Computed values

[r2SCAN meta-GGA] rhombohedral Ba₂PaSbO₆ [R3]: D_calc = 7.03 g/cm³, signed distance to the hull of all other phases (positive above) = 132 meV per atom, energy of cohesion = 5.93 eV atom⁻¹